Simulation summary

At the DFT-r2SCAN level, Sc5Ti5Sn6 in Amm2, no. 38 shows a mean Bader charge (Sc) of 1.33 e, a mean Bader charge (Ti) of 0.97 e and a mean Bader charge (Sn) of -1.91 e.

According to DFT-r2SCAN, InGa2Sn in Cmcm, no. 63 has a mean Bader charge (In) of 0.26 e, a mean Bader charge (Ga) of -0.11 e and a mean Bader charge (Sn) of -0.05 e.